Computed values

Q: What does optPBE-vdW give for a neutral zinc interstitial (Zn_i) in Zn3Hg2S3Se2 in R3m (40-atom simulation cell, with respect to the elemental phases)?
A: The formation energy is 1.77 eV.

Task: estimate the HSE result for a neutral As-on-P antisite (next to 4 In) in In5GaP2As4 in P3m1 (36-atom cell, from the pure elements) (remark: doubtful: it includes the strain energy of another functional's geometry).
Answer: formation energy -0.05 eV

Q: What does PET-OMat-S (machine-learned potential) give for a neutral N vacancy in Hf4ZnInN2 in P-6m2 (32-atom cell, from the pure elements)?
A: The formation energy is 3.99 eV.

Q: What does WC give for a neutral Nb vacancy in NbMoN2 in P-6m2 (36-atom cell, from the pure elements) (remark: doubtful: it includes the strain energy of another functional's geometry)?
A: The formation energy is 1.47 eV.

Task: estimate the r2SCAN+SOC result for a neutral niobium vacancy (V_Nb) in NbCs2Cl4I2 in I4/mmm (36-atom simulation cell, with respect to the elemental phases) (remark: doubtful: it includes the strain energy of another functional's geometry).
Answer: formation energy 5.26 eV

Q: What does r²SCAN give for a neutral indium vacancy (V_In) in cobalt nickel indium antimonide Co2Ni2InSb in P-6m2 (36-atom simulation cell, with respect to the elemental phases) (remark: not the ground state; doubtful)?
A: The formation energy is 0.14 eV.

Task: estimate the GGA-PBEsol result for a neutral oxygen vacancy (V_O) in Mg2Ba2Sb2O in P63/mmc (42-atom simulation cell, with respect to the elemental phases).
Answer: formation energy 5.37 eV

Q: What does r2SCAN+rVV10 give for a neutral nickel vacancy (V_Ni) in intermetallic BaCa2LaNi in P4/mmm (30-atom simulation cell, with respect to the elemental phases)?
A: The formation energy is 0.39 eV.